PET-OMat-S (machine-learned potential) gives Al₂BN₂P (Imm2) (remark: without LO-TO splitting) a top optical phonon of 766 cm⁻¹. Stillinger-Weber (force field) predicts that Cd₂HgZnSeS₃ (Pmm2) has a transverse speed of sound in a polycrystal of 2.469 km/s and an elastic Debye temperature of 282.5 K.